Calculated properties

compound & symmetry & case & method & remark & result \\
\hline
Si(111):F with a single F on every topmost Si atom & - & Cl atom (in Cl3Zr; bonded to Zr; one of 3 alike) of reacted ZrCl4 (split into Cl3FZr (with F from the slab, on F) and Cl (on Si)), coverage 0.87 per nm² & r²SCAN ΔSCF on r²SCAN+rVV10 geometries & not checked against measurements; an idealized termination; other products may be lower & Cl 2p3/2 BE shift (reference: Cl attached to Zr in ZrCl4 vapor) -0.96 eV; ΔBE_initial(Cl 2p3/2) vs. Cl bonded to Zr in ZrCl4(g) 0.13 eV; final-state effect on the Cl 2p3/2 core-electron binding energy shift from Cl bonded to Zr in gaseous ZrCl4 -1.09 eV \\
hexagonal gallium nitride & - & (V_Ga–F_i) defect complex, net spin 0 μB at charge -2 and 1 μB at charge -3 & HISS & a lower electronic state was found; one charge is never the lowest (negative U); such values missed their lab check & vertical photoionization energy for electron emission from charge state -3 3.86 eV; vertical photoluminescence energy for hole capture at charge -3 0.20 eV \\
bixbyite indium(III) oxide & Ia-3 & (Ga_In–Mo_In) defect complex, in its lowest form at each charge & HSE06 & an unsure charge correction; not checked against measurements & relaxation volume (charge state +3, electron reservoir at the VBM) -5.8 Å³; relaxation volume (charge state +3, electron reservoir at the CBM) 12.1 Å³ \\
slab model of the monoclinic Hf0.5Zr0.5O2 (-111) surface (P21/c, free-standing, 6 cation layers) & - & Hf and Zr in alternate planes, bare, doped with 2 Lu for Hf and 1 O vacancy per 44 Å² cell, dopants in the outermost cation layer & r²SCAN+rVV10 & not checked against measurements & mean Δ bond vector, doped vs undoped, in cation layer 1 from the dopant-side face 0.41 Å; mean Δ bond vector, doped vs undoped, in cation layer 2 from the dopant-side face 0.07 Å; mean Δ bond vector, doped vs undoped, in cation layer 3 from the dopant-side face 0.02 Å; mean Δ bond vector, doped vs undoped, in cation layer 4 from the dopant-side face 0.01 Å; mean Δ bond vector, doped vs undoped, in cation layer 5 from the dopant-side face 0.00 Å; mean Δ bond vector, doped vs undoped, in cation layer 6 from the dopant-side face 0.00 Å \\
w-aluminum nitride & - & (Si_Al–Zr_Al) defect complex, charge 0, spin 1, about C1 symmetry, nucleus: Si with 4 N at 1.71 to 1.79 Å, part of the defect, 3.2 Å from the atom with the most spin & HSE06 & the isotropic part lacks core polarization & weakest principal silicon-29 hyperfine coupling -21.1 MHz; median-magnitude eigenvalue of A(²⁹Si) -22.9 MHz; largest-magnitude principal value of the ²⁹Si hyperfine tensor -24.3 MHz \\
bare (100) surface of TiN & - & ordered monolayer of the thiol C11H25NS (R-SH → RS* + ½ H2, R = 11-aminoundecyl), 4.48 molecules per nm², 2 per cell & rev-vdW-DF2 & this kind of calculation missed its lab check; such tilts were far too large & average inclination of the tails to the substrate normal 37 degrees \\
alpha-Al2O3 & R-3c & Mn on Al's site, charge +1, spin 3/2, about C3 symmetry, nucleus: Al with 6 O at 1.84 to 1.99 Å, 2.82 Å from the atom with the most spin, mean of 3 alike & DD-PBE0 on HSE06 geometries & - & ²⁷Al quadrupolar coupling constant -2.11 MHz; atomic spin population (Voronoi partitioning) 0.002 electrons \\
HfZrO4 & Pc & Sc on Hf's site next to Sc on Hf's site, polar orthorhombic phase, Hf and Zr in alternate (001) planes, charge -1, spin 1/2, about C1 symmetry, nucleus: Zr with 7 O at 2.04 to 2.25 Å, 2.25 Å from the atom with the most spin & PBEsol on HSE06 geometries & this charge is never the stable one; the isotropic part is numerically unsure by about 3 MHz; the isotropic part lacks core polarization & isotropic ⁹¹Zr HFCC 6.61 MHz \\
the reaction Ni(CH3NC(CH3)NCH2)* → Ni* + CH3NC(CH3)NCH2* on Ni/Si-terminated NiSi(010) (axes b < a < c) & - & - & harmonic transition-state theory on RPBE//rev-vdW-DF2 & the barrier may be far too high, as the top wasn't joined to the reactant; no saddle, as the path falls straight to the products & log₁₀ of the forward rate constant kf (s⁻¹) at 200 °C 6.7; log₁₀ of the forward rate constant kf (s⁻¹) at 300 °C 7.6; log₁₀ of the forward rate constant kf (s⁻¹) at 400 °C 8.2; log10(k_rev/s⁻¹) at 300 °C, per site at unit coverages 8.7 \\
P21/c HfO2 with 3.12% of the cations replaced by Be, charge-balanced by O vacancies at 1.56% site concentration & - & clamped to the polar phase's (001) plane at 0% biaxial strain, in its own lowest orientation, one quasi-random Hf31BeO63 cell & r²SCAN+rVV10 & not checked against measurements & energy difference from the polar Pca2_1 film, E − E_film(Pca2_1) -44.8 meV per formula unit \\
hafnia (HfO2) & Pca21 & (La_Hf–Si_Hf) defect complex, charge 0, spin 1/2, about C1 symmetry, nucleus: O with 1 Si at 1.70 Å, 1 Hf at 2.23 Å and 1 La at 2.59 Å, 2.09 Å from the atom with the most spin & r²SCAN on HSE06 geometries & a lower, rearranged state exists; the electron may be partly the host's own & ¹⁷O NQCC 6.12 MHz; atomic spin population (Voronoi partitioning) 0.309 electrons \\
CH3-precovered (7.9 nm⁻²), Si-terminated TaSi2(10-12) with adsorbed Si3H8 & - & 1.53 nm² cell & optB88-vdW//rev-vdW-DF2 & the same calculation in rev-vdW-DF2 missed its lab check on clean surfaces; the surface itself rearranges; the layer rearranges into a lower form than its reference; an adsorbed state may be short-lived; it may split as it lands; the layer has a lower arrangement that the search missed & adsorption energy ΔE_ads (exothermic negative) -0.55 eV \\
amorphous InGaZnO_x (In/Ga/Zn molar ratio 5/1/3) & - & Zn atom (bonded to 3 O; 3.88 Å from the defect) at an O vacancy holding one H (charge -1; as H on metal; the missing O was bonded to 2 In, 1 Ga and 1 Zn; nearest metals Ga at 1.8 Å, In at 2.1 Å, In at 2.2 Å, Zn at 2.2 Å and In at 3.5 Å) & HSE06 on r²SCAN geometries & such values missed their lab check; a learned potential made the glass; it may ionize in a larger cell; metals trap two of the electrons, and in HSE06 such forms are almost never as stable as charge +1 & C_Q(⁶⁷Zn) 56.6 MHz \\
P at the Σ11 (113)[1-10] symmetric tilt grain boundary in fcc Ag & - & one solute atom per 0.70 nm² & r2SCAN & this method missed its lab check & segregation energy at the most stable site, relative to a substitutional site in bulk Ag (negative = favorable segregation) -0.07 eV \\
breaking of the Sn-O bond by HCl(aq) in tin silicate modeled as the cluster SnF3-OSi(OH)3 & - & 3 further explicit waters, etchant at 1 mol/L, its parts already together, a path on which the metal first binds the new group & LC-ωPBE-D3(BJ)/SMD//B3LYP-D4 & this method missed its lab check; the change with temperature is unreliable; the metal has fewer neighbors than in many solids, so may react far more easily than its film; the metal may hold too few waters; ωB97M-V's barriers on metals are below measured ones; forms with a further bridge, which can be much lower, were left out & log10 of the Eyring rate constant per bond (s⁻¹) at 80 °C and 1 M preassociated etchant 5.6 \\
amorphous InGaZnO4 of low density (4.75 g/cm³) & - & Zn atom (bonded to 4 O; 2.98 Å from the defect) at an O vacancy (charge +2; the missing O was bonded to 1 In, 1 Ga and 2 Zn; nearest metals Zn at 1.9 Å, Ga at 2.2 Å, In at 2.6 Å, Zn at 2.7 Å and Zn at 3.0 Å) & r2SCAN & not checked against measurements; a learned potential made the glass; includes a lasting rearrangement of the glass; without the cell's charged background, about 0.2 eV higher per unit of positive charge; with the core hole its sign may differ & ΔEB(Zn 1s, initial state) with respect to the pristine-film Zn average 0.27 eV; initial-state chemical shift of the Zn 1s XPS binding energy from the same atom's defect-free value -0.33 eV \\
indium zinc oxide (amorphous, 2 In per 1 Zn) & - & O atom (bonded to 4 In; 3.45 Å from the defect) at an O vacancy with one H 3.1 Å away (charge -1; as H on metal; the missing O was bonded to 3 In; the metals nearest to the vacant site are In at 1.5 Å, In at 2.1 Å, In at 2.4 Å, Zn at 2.4 Å and In at 3.6 Å) & LAK on r²SCAN geometries & such values missed their lab check; a learned potential made the glass; it may ionize in a larger cell; metals trap two of the electrons, and in HSE06 such forms are almost never as stable as charge +1; includes a lasting rearrangement of the glass & nuclear quadrupole coupling constant C_Q of ¹⁷O -1.59 MHz \\
gas-phase insertion reaction of GeH2 with Al(CH3)2Cl giving Al(GeH2CH3)(CH3)Cl & - & - & ωB97M-V//ωB97X-D3(BJ) & - & enthalpy change of the reaction at 298 K -151.9 kJ mol⁻¹; reaction Gibbs energy ΔrG at 100 °C and 1 bar -94.2 kJ mol⁻¹; reaction Gibbs energy ΔrG at 200 °C and 1 bar -78.3 kJ mol⁻¹; reaction Gibbs energy ΔrG at 300 °C and 1 bar -62.4 kJ mol⁻¹; reaction Gibbs energy ΔrG at 400 °C and 1 bar -46.7 kJ mol⁻¹ \\
dissociation of adsorbed CH3CH2CH2CH into adsorbed CH3CH2CH2C and H on the Co/Si-terminated CoSi2(110) surface & - & - & RPBE//rev-vdW-DF2 & - & barrier height from the adsorbed reactant to the transition state 1.38 eV \\
amorphous In-Ga-Zn oxide (In:Ga:Zn = 1:1:4) & - & O atom (bonded to 1 Ga and 2 Zn; 3.07 Å from the defect) at interstitial H (charge +1; as a hydroxyl; nearest metals Zn at 2.4 Å, Zn at 2.4 Å, Zn at 2.4 Å, Zn at 2.6 Å and In at 2.7 Å) & r2SCAN & not checked against measurements; a learned potential made the glass; includes a lasting rearrangement of the glass; without the cell's charged background, about 0.2 eV higher per unit of positive charge; with the core hole its sign may differ & ΔEB(O 1s, initial state) with respect to the pristine-film O average -0.58 eV; initial-state chemical shift of the O 1s XPS binding energy from the same atom's defect-free value 0.08 eV \\
4H-SiC & P63mc & As on Si's site next to Cl on C's site, 4H polytype, charge +1, spin 1/2, on the hexagonal site of C and the hexagonal site of Si, about Cs symmetry, nucleus: C with 4 Si at 1.88 to 1.89 Å, 4.4 Å from the atom with the most spin & r²SCAN on HSE06 geometries & in a test radical the isotropic part was over 25% off the all-electron value & carbon-13 contact hyperfine coupling 23.1 MHz; dipolar ¹³C hyperfine coupling constant T (A∥ = a_iso + 2T) 1.40 MHz \\
gallium zinc oxide (amorphous, 1 Ga per 1 Zn) & - & O atom (neighbours Ga at 1.87 Å (which has 4 O), Ga at 1.93 Å (3 O), Zn at 2.10 Å (4 O); 2.94 Å from the defect) at an O vacancy (charge 0; the missing O was bonded to 2 Ga and 1 Zn; nearest metals Ga at 1.2 Å, Ga at 1.6 Å, Zn at 2.1 Å, Zn at 2.8 Å and Ga at 3.2 Å) & r²SCAN with a full core hole & such values missed their lab check; a learned potential made the glass & shift in the O K-edge absorption threshold with respect to the same atom without the defect -0.47 eV; shift in the center of gravity of the O K-edge absorption relative to the same atom without the defect 0.14 eV \\
amorphous Ga2O3 & - & Ga atom (neighbours O at 1.89 and 1.92 Å; H at 1.58 Å; nearest metal Ga at 3.03 Å; 1.2 Å from the defect) with the most spin in its sphere at an O vacancy with one H 2.1 Å away (charge 0; as H on metal; the missing O was bonded to 2 Ga; the metals nearest to the vacant site are Ga at 1.2 Å, Ga at 2.2 Å, Ga at 3.2 Å, Ga at 3.5 Å and Ga at 3.5 Å) & r2SCAN & a learned potential made the glass; this form is never the stable one in HSE06 & s-orbital spin population in the atom's PAW sphere 0.078 electrons; α minus β p-electron population in the atom's PAW sphere 0.153 electrons; atomic d spin population ρd within the PAW radius 0.006 electrons \\
interstitial carbon near the interface between nitrided SiO2 and 4H-SiC(11-20) & - & 0.1 Å into the amorphous SiO2 from interface 2, bonded to 1 H + 1 N + 1 Si at charge +2, bonded to 1 O + 2 Si at charge -2 & HSE06 & one site in one model; the defect moves or rebonds away from this site & M_tot (spin) for charge state +1 1 Bohr magnetons; shortest bond length of the C atom, to H, charge state +1 1.098 Å; atomic charge of C in the intrinsic atomic orbital basis, charge state +1 -0.41 e; maximum Hirshfeld spin moment on a single atom (C), charge state +1 0.29 Bohr magnetons \\
Ru & P63/mmc & Mo-F pair (Mo on Ru's site and F off-centre on a vacant Ru site), 96-site supercell, 3.43 Å apart, on lattice sites 3.79 Å apart, sharing 2 host neighbours, F beside 3 Ru & r2SCAN & - & change in relaxation volume upon pair formation -0.1 Å³; maximum displacement d_max of the host atoms 0.05 Å; partial charge on molybdenum from Bader analysis 0.80 e; closest Mo-Ru contact 2.65 Å; offset Δr(Mo) from the lattice site 0.01 Å; partial charge on fluorine from Bader analysis -0.68 e \\
F at the (221)[1-10] Σ9 STGB of fcc Ir & - & substituting for Ir, 1.13 solute atoms per nm² & r2SCAN & - & smallest distance between an fluorine atom and any iridium atom 2.01 Å; Bader charge on the fluorine solute -0.66 e; additional expansion perpendicular to the boundary plane vs. the clean boundary -0.03 Å \\
the gas-phase ligand exchange ReF6 + TiCl4 → ReClF5 + TiCl3F & - & - & PBE0-D3(BJ)//ωB97X-D3(BJ) & not checked against measurements; strong spin-orbit coupling is left out & enthalpy change of the reaction at 298 K -17.5 kJ mol⁻¹ \\
the reaction CH3C(CH2)NH2* → CH3C(CH)NH2* + H* on Al/Cu-terminated θ-CuAl2(101) & - & - & r²SCAN+rVV10//rev-vdW-DF2 & the same calculation in rev-vdW-DF2 missed its lab check & barrier height from the adsorbed reactant to the transition state 1.07 eV; saddle-point energy with respect to the gaseous reactant -0.12 eV \\
reaction AlH3(N(CH3)3)* → AlH3* + N(CH3)3* on Mo(110) precovered with 2.9 (CH3)3CN per nm² & - & 1.75 nm² cell & harmonic transition-state theory on optB88-vdW//rev-vdW-DF2 & the same calculation in rev-vdW-DF2 missed its lab check on clean surfaces' barriers; only an estimate, as no saddle converged; may be too fast, as any rise to the separated fragments isn't counted & log10 of the reactive sticking probability at 300 °C, assuming no blocking by the layer 0.0 \\
monoclinic (P21/c) Hf0.5Zr0.5O2 with Y on 6.25% of the cation sites and H on 3.12% of the anion sites & - & stress-free, one quasi-random Hf15Zr15Y2O62H2 cell & r²SCAN+rVV10 & not checked against measurements & polycrystalline bulk modulus in the Hill approximation 190 GPa; Hill average of the shear modulus, μH 94 GPa \\
dissociation of adsorbed Al(CH3)ClF into adsorbed Al(CH3)F and Cl on the Al/Ru-terminated RuAl(110) surface & - & - & RPBE//rev-vdW-DF2 & this method puts whole depositions too far uphill & energy change of the surface reaction, each species adsorbed on its own 0.13 eV \\
anosovite-type tantalum(V) nitride & - & point defect Mn_Ta, on the 8f site with 6 N neighbours at a mean 2.09 Å, with chemical potentials relative to the elements of -0.44 eV for Mn and -1.68 eV for Ta & r²SCAN with HSE06 band edges & not checked against measurements & formation energy at the VBM for charge state +2 2.96 eV; formation energy at the VBM for charge state +1 2.92 eV \\